CrS (P63/mmc), -1.2% biaxial strain in the (0001) plane; HSE06; density of states within about 0.2 eV of the Fermi energy 0.398 states/eV per atom; largest local spin magnetic moment μ_spin 2.945 μB; vs measured: unstrained CrS (monoclinic, C2/c): ordered moment 3.4 μB (for Cr, neutron diffraction)
intermetallic Pd3NiAu2 (P4/mmm), lattice parameters set to Pd3NiCu2 values; PBEsol; density of states within about 0.2 eV of the Fermi energy 0.870 states/eV per atom; spin polarisation near the Fermi level -23.46 %; largest local spin magnetic moment μ_spin 0.598 μB
intermetallic HfNiAl (P-62m), under uniaxial strain of -2.4% in the [1-100] direction; PBEsol; density of states within about 0.2 eV of the Fermi energy 0.483 states/eV per atom; stress along the uniaxial loading direction (positive for tension) -1.627 GPa
rubidium tantalum bromide RbTaBr3 (P63/mmc); rSCAN (remark: doubtful: a missing or small moment may come from starting with too little spin, or none); density of states within about 0.2 eV of the Fermi energy 0.056 states/eV per atom
intermetallic MgTaRuPt (F-43m); vdW-DF3-opt2; density of states within about 0.2 eV of the Fermi energy 0.791 states/eV per atom; avg. Fermi velocity vF 3.240 10⁵ m/s
intermetallic Mg2NiAl (P63/mmc), under uniaxial strain of +1.5% in the [1-100] direction, other dimensions fixed; r2SCAN; density of states within about 0.2 eV of the Fermi energy 0.342 states/eV per atom; E_strain 1.665 meV atom⁻¹; stress along the uniaxial loading direction (positive for tension) 2.038 GPa
TaNbCN (R-3m); AM05; density of states within about 0.2 eV of the Fermi energy 0.274 states/eV per atom
silver gallium sulfide AgGaS2 (R-3m), lattice parameters set to AgInS2 values; PBEsol; density of states within about 0.2 eV of the Fermi energy 0.180 states/eV per atom; avg. Fermi velocity vF 3.557 10⁵ m/s
LiIr2AuO6 (R3); PBEsol; density of states within about 0.2 eV of the Fermi energy 0.621 states/eV per atom
CuSiS2Se (C2/m); rev-vdW-DF2; density of states within about 0.2 eV of the Fermi energy 0.588 states/eV per atom
intermetallic Mn3Sn (Pm-3n), lattice parameters set to V3Sn values; PBEsol (remark: doubtful: two programs disagree under PBEsol); density of states within about 0.2 eV of the Fermi energy 1.948 states/eV per atom
Sr6In2O (Fm-3m), +0.5% uniaxial strain along [111]; MS-B86bl; density of states within about 0.2 eV of the Fermi energy 1.150 states/eV per atom
uranium iron phosphide UFe2P2 (P4/nmm); LDA (VWN); density of states within about 0.2 eV of the Fermi energy 1.219 states/eV per atom; largest local spin magnetic moment μ_spin 0.000 μB
Np2Rh2In (P4/mbm); PBEsol; density of states within about 0.2 eV of the Fermi energy 2.610 states/eV per atom; spin polarisation near the Fermi level 74.98 %; largest local spin magnetic moment μ_spin 3.119 μB
intermetallic Ta8Co (I4/mmm); r²SCAN+rVV10; density of states within about 0.2 eV of the Fermi energy 0.854 states/eV per atom
hafnium palladium nitride Hf2PdN (Cmcm), under uniaxial strain of +1% in the [100] direction; PBEsol; density of states within about 0.2 eV of the Fermi energy 0.640 states/eV per atom; E_strain 1.045 meV atom⁻¹; stress along the uniaxial loading direction (positive for tension) 2.147 GPa
RhPt8 (I4/mmm), +1.5% uniaxial strain along [001], other dimensions held; vdW-DF-cx; density of states within about 0.2 eV of the Fermi energy 1.949 states/eV per atom
intermetallic Lu3Co2Zn (P4/mmm); GAM; density of states within about 0.2 eV of the Fermi energy 0.753 states/eV per atom; spin polarisation near the Fermi level -13.04 %; largest local spin magnetic moment μ_spin 1.040 μB
titanium tin carbide Ti3SnC (Pm-3m); rSCAN; density of states within about 0.2 eV of the Fermi energy 1.101 states/eV per atom
tantalum silver oxide Ta2AgO6 (P-1); r2SCAN (remark: doubtful: a missing or small moment may come from starting with too little spin, or none); density of states within about 0.2 eV of the Fermi energy 0.293 states/eV per atom
LaPtAs (I41md); r²SCAN+rVV10; density of states within about 0.2 eV of the Fermi energy 0.414 states/eV per atom
WRuCo4 (F-43m); LDA (VWN); density of states within about 0.2 eV of the Fermi energy 1.736 states/eV per atom; spin polarisation near the Fermi level -39.62 %; largest local spin magnetic moment μ_spin 0.577 μB
Co3IrNi2 (P2/m); MS1; density of states within about 0.2 eV of the Fermi energy 0.867 states/eV per atom; spin polarisation near the Fermi level -47.36 %; largest local spin magnetic moment μ_spin 1.913 μB
palladium nickel silicide Pd2NiSi4 (C2/m), under uniaxial strain of +1.6% in the [100] direction, other dimensions fixed; r2SCAN; density of states within about 0.2 eV of the Fermi energy 0.327 states/eV per atom; E_strain 2.309 meV atom⁻¹; stress along the uniaxial loading direction (positive for tension) 3.132 GPa
intermetallic Ta2RuPt (Cmmm), under uniaxial strain of -0.8% in the [001] direction; r²SCAN-L; density of states within about 0.2 eV of the Fermi energy 0.540 states/eV per atom
SrAuSn2 (Cmcm), +2% uniaxial strain along [100]; r²SCAN+D3(BJ); density of states within about 0.2 eV of the Fermi energy 0.309 states/eV per atom
cobalt germanide CoGe2 (C2/m), under biaxial strain of +1% in the (001) plane; BEEF-vdW; density of states within about 0.2 eV of the Fermi energy 0.516 states/eV per atom
magnesium mercury sulfide MgHg2S3 (P-3m1), lattice parameters set to MgHg2Se3 values; LDA (remark: doubtful: the average over energy may be far from the value at the Fermi level itself, and can even change the other way); density of states within about 0.2 eV of the Fermi energy 0.452 states/eV per atom
FeIrMnGa (F-43m); r²SCAN+rVV10; density of states within about 0.2 eV of the Fermi energy 0.776 states/eV per atom; avg. Fermi velocity vF 3.546 10⁵ m/s; spin polarisation near the Fermi level -52.69 %; largest local spin magnetic moment μ_spin 3.638 μB
titanium platinum telluride TiPtTe4 (P2/m); PBEsol+SOC; density of states within about 0.2 eV of the Fermi energy 0.667 states/eV per atom
ordered Hf0.5Ti2.5Sn2 (P4/m); PBEsol; density of states within about 0.2 eV of the Fermi energy 0.918 states/eV per atom
titanium nitride TiN (P63/mmc), P = 1.5 GPa; MS0; density of states within about 0.2 eV of the Fermi energy 0.348 states/eV per atom